Simulation summary

LiCaAs (P-6m2) | PET-OMat-S (machine-learned potential) | modulus of rigidity (Hill average): 26.40 GPa | VRH-averaged elastic modulus E: 65.39 GPa | C11: 96.41 GPa | C12: 29.22 GPa | C13: 8.69 GPa | C33: 91.56 GPa
AgAlSe2O8 (C2/m) | DD-PBE0 | calculated band gap: 5.34 eV